We ran optB88-vdW on In2GaAlAs2P2 (Cm) (4/4 SL) and found that its calculated band gap is 0.52 eV.